With GGA-PBEsol, we obtain for the neutral Al vacancy (site 1 of 5) in Al5Cu2PtCo2 (P4mm, no. 99) (simulation box of 40 atoms) (remark: doubtful) a net spin magnetization integrated over the cell of 0.000 Bohr magnetons, a largest local magnetic moment (spin contribution) of 0.000 Bohr magnetons and a spin polarization around the Fermi energy of 1.43 %.